First-principles data

Within DFT-r2SCAN, Rh2Pd6Zn6Te (space group P4mm, no. 99) is found to have a D_calc of 10.10 g/cm3, a cohesive energy of 3.59 eV per atom and a total density of states (TDOS) at EF of 0.23 per eV per atom. RbLa3Hf4Ta2Te2O24 (space group P-3, no. 147) was studied in DFT-r2SCAN, where its D_calc equals 6.77 g/cm3, its signed distance to the hull of all other phases (positive above) equals 60 meV/atom and its cohesive energy equals 6.53 eV per atom.